First-principles data

Formula  Symmetry  System  Method  Remark  Result
CH₂_ad on N-term. ε-TaN(101̄1)  -  -  r2SCAN+rVV10//rev-vdW-DF2  the same calculation in rev-vdW-DF2 missed its lab check  formation energy referenced to gas-phase CH₄ and H₂ 0.02 eV
the aqueous cleavage of the Si-N bond of Si(OH)3-N(SiH3)2 (a cluster model of silicon nitride) by HF2⁻  -  3 further explicit waters, etchant at 1 mol/L, associative path  LC-ωPBE-D3(BJ)/SMD//B3LYP-D4  this method missed its lab check; the change with temperature is unreliable; ωB97M-V's Si-N barriers are far below those from measured etch rates  log10 k (Eyring, per bond, k in s⁻¹, 80 °C, 1 M etchant) 0.6
near-interface oxygen vacancy in a-HfO₂/a-InGa₃Zn₂O₈  -  2.5 Å into the amorphous InGa3Zn2O8 from interface 1, at a site bonded to 2 Ga + 1 In  hybrid DFT (HSE06)  one site in one model  spin-only total magnetic moment of the supercell, charge state 0 0.00 Bohr magnetons; shortest distance between neighboring atoms across the vacancy, Ga-In, charge state 0 2.79 Å
Mo  Im-3m  solute Ru on the (110) surface, unreconstructed, with the step along [1-11], on the vicinal (5 4 -1) surface with terraces 11.5 Å wide, one Ru per 8.1 Å of step, with Ru as an adatom on the terrace  DFT-PBEsol  -  local magnetic moment on Ru 0.0 Bohr magnetons
cubic yttrium sesquioxide  -  Al interstitial, with the pure elements as reservoirs  hybrid DFT (HSE06)  a lower state may be missing; not checked against measurements  ΔH_f (E_F = E_VBM + E_g/2) -0.79 eV; preferred defect charge q with the electron chemical potential at mid-gap 3 e; defect formation energy of the +3 charge state for E_F at the valence band edge -9.27 eV; defect formation energy of the +2 charge state for E_F at the valence band edge -5.00 eV; defect formation energy of the +1 charge state for E_F at the valence band edge -0.25 eV; defect formation energy of the 0 charge state for E_F at the valence band edge 4.53 eV
(benzene)(1,3-cyclohexadiene)ruthenium adsorbed on bare Cu2O(111)  -  coverage 0.81 per nm², intact  r2SCAN+rVV10  partly dissociated, with a bond stretched by over 18%  shortest adsorbate–surface Ru–Cu distance 2.59 Å; shortest adsorbate–surface Ru–O distance 2.23 Å; shortest adsorbate–surface C–Cu distance 2.06 Å; largest change in Ru-C bond length on adsorption 1.847 Å; largest Δd(C-C) on adsorption -0.055 Å; largest change in C-H bond length on adsorption 0.021 Å
(101)-oriented α-cristobalite SiO₂ with 4.9 single surface silanol groups per square nanometer  -  etch step (*O)3Hf(OH) + HF(g) → (*O)3HfF + H2O(g) (HF replacing OH; Hf in place of the reacting Si atom), 1.63 nm² cell  HSE06-D3(BJ)//r2SCAN+rVV10 with a ωB97M-V cluster correction  r2SCAN+rVV10 missed its lab check on barriers; a barrierless path may exist; a higher saddle may lie on the way; the saddle covers only a later part of the step  activation energy barrier with the start of the path taken as zero 0.46 eV; transition-state energy relative to the separated reactants -1.13 eV; ΔE_overall (maximum of later-state minus earlier-state energy, incl. desorption) 1.10 eV
the gas-phase reaction Al(CH3CH(CH2)CH3)2(dmap) → Al(CH3CH(CH2)CH3)2 + dmap  -  dmap: 1-dimethylamino-2-propoxide  CCSD(T)//PBE0-D3(BJ)  not checked against measurements  molar reaction enthalpy at 298 K 593.3 kJ mol⁻¹